Calculated properties

Q: What does r2SCAN+rVV10 give for AuLuSe<sub>2</sub> (C2/m)?
A: The atomic volume is 26.1 Å³ per atom.

Q: What does DFT (r2SCAN) give for Fe<sub>3</sub>Li<sub>8</sub>N<sub>6</sub> (Ibam)?
A: The atomic volume is 9.5 Å³ per atom.

Task: estimate the DFT (r2SCAN) result for RhMnCoS<sub>4</sub> (Imma).
Answer: atomic volume 17.0 Å³ per atom

Task: estimate the r2SCANh result for Na2TiTeO6 (R-3).
Answer: atomic volume 10.9 Å³ per atom

Task: estimate the DFT (r2SCAN) result for KLuMn2Te4 (Cm).
Answer: atomic volume 31.9 Å³ per atom

Task: estimate the DFT-PBE result for GdCs<sub>5</sub>Te<sub>4</sub> (P-4m2).
Answer: atomic volume 61.7 Å³ per atom

Task: estimate the DFT (r2SCAN) result for Mg<sub>4</sub>CaO<sub>5</sub> (R-3m).
Answer: atomic volume 10.1 Å³ per atom

Q: What does DFT-PBE give for Zn<sub>2</sub>Ni<sub>3</sub>Sm (P6/mmm)?
A: The atomic volume is 15.2 Å³ per atom.